DFT results

C-type yttria, (Zr_Y + F_O) complex, charge +1, spin 1/2, on the Y site with 6 O at a mean 2.28 Å, about C1 symmetry, nucleus: O with 1 Zr at 2.25 Å and 3 Y at 2.29 to 2.34 Å, 2.25 Å from the atom with the most spin / PBEsol on HSE06 geometries / isotropic ¹⁷O HFCC -10.2 MHz / ¹⁷O dipolar hyperfine coupling T (A∥ = a_iso + 2T) -1.84 MHz / ∫(ρ↑ − ρ↓) dV over the atom's Voronoi cell 0.018 electrons
monoclinic zirconium dioxide (P21/c, no. 14), (Sc_Zr + N_O) complex, charge -1, spin 1/2, on the O site with 4 Zr at a mean 2.21 Å, about C1 symmetry, nucleus: O with 2 Zr at 2.05 to 2.13 Å and 1 Sc at 2.07 Å, 2.64 Å from the atom with the most spin / r²SCAN on HSE06 geometries (remark: this charge is never the stable one; in a test radical the isotropic part was over 25% off the all-electron value) / isotropic ¹⁷O HFCC -15.7 MHz / ¹⁷O dipolar hyperfine coupling T (A∥ = a_iso + 2T) -7.82 MHz